Relaxed structures from a DFT study of the gas-phase ligand exchange In(CH3)Cl2 + Al(CH3)3 → In(CH3)2Cl + Al(CH3)2Cl

They can include metastable forms and fragments. Learned potentials proposed many of the starting structures.

The products' complex (1 Al, 4 C, 2 Cl, 12 H and 1 In atoms, singlet), relaxed in ωB97X-D3(BJ):
20
pbc="F F F"
In 0.996 -1.134 -1.038
C 0.143 -2.83 -1.972
H -0.922 -2.875 -1.704
H 0.233 -2.762 -3.067
H 0.635 -3.754 -1.635
Cl -0.788 0.681 -1.43
Cl -0.06 -1.189 1.31
Al -1.025 0.831 0.84
C 2.768 -0.011 -0.743
H 3.648 -0.509 -1.175
H 2.65 0.977 -1.21
H 2.928 0.126 0.336
C -2.917 0.714 1.265
H -3.464 1.608 0.92
H -3.08 0.631 2.354
H -3.387 -0.164 0.792
C 0.218 2.2 1.445
H 0.298 2.214 2.545
H 1.233 2.041 1.043
H -0.107 3.205 1.126

An intermediate (1 Al, 4 C, 2 Cl, 12 H and 1 In atoms, singlet), relaxed in ωB97X-D3(BJ):
20
pbc="F F F"
In -0.943 -1.487 0.701
C -0.55 -2.996 -0.735
H -0.98 -3.951 -0.404
H -1.001 -2.707 -1.695
H 0.534 -3.116 -0.874
Cl -2.242 0.406 -0.351
Cl -1.986 -1.832 2.756
Al -0.079 1.129 -0.195
C -0.084 2.926 0.545
H -0.551 3.64 -0.155
H -0.653 2.976 1.488
H 0.936 3.293 0.751
C 0.8 0.547 -1.836
H 0.683 -0.534 -2.02
H 1.884 0.759 -1.819
H 0.382 1.068 -2.714
C 0.71 -0.056 1.428
H 1.598 0.473 1.029
H 0.372 0.464 2.335
H 1.172 -1.003 1.763

The reactants' complex (1 Al, 4 C, 2 Cl, 12 H and 1 In atoms, singlet), relaxed in ωB97X-D3(BJ):
20
pbc="F F F"
In -1.927 -0.058 -0.648
C -0.059 -0.763 -1.745
H -0.512 -0.433 -2.695
H 0.996 -0.459 -1.882
H -0.087 -1.861 -1.708
Cl -2.753 1.889 -1.6
Cl -3.359 -1.873 -0.517
Al 0.596 0.068 0.184
C 1.493 -1.448 1.006
H 2.375 -1.766 0.424
H 1.847 -1.211 2.024
H 0.823 -2.32 1.088
C 1.263 1.857 -0.192
H 0.485 2.476 -0.672
H 2.133 1.844 -0.871
H 1.578 2.385 0.724
C -1.17 0.339 1.464
H -1.421 -0.571 2.026
H -0.324 0.825 1.986
H -1.977 1.078 1.606
